## gallium mononitride (GaN), Ca substitutional on Ga adjacent to a H interstitial defect, charge +1, spin 1/2, about C1 symmetry, nucleus: Ga with 4 N at 1.93 to 1.95 Å, 4.69 Å from the atom with the most spin
r2SCAN on HSE06 geometries results
net spin on the atom (in its Voronoi cell): 0.002 electrons

## HfO2 (Pca21), N on O's site, on the O site with 3 Hf neighbours at a mean 2.10 Å, net spin 1 μB at charge 0 and 0 μB at charge -1, in a metastable form at charge -1
hybrid DFT (HSE06) results
remark: such values missed their lab check
emission width at 0 K (electron capture at charge 0): 0.53 eV
emission width at 0 K (hole capture at charge -1): 0.53 eV